Formula	Space group	Case	Theory	Surface energy [J/m²]
NaAg2Mg2Ga3S8	P2	(110) surface	r²SCAN	0.6
ternary skutterudite Rh$_2$Ge$_3$Se$_3$	R$\bar{3}$	(10$\bar{1}$4) surface plane	r²SCAN+rVV10	1.2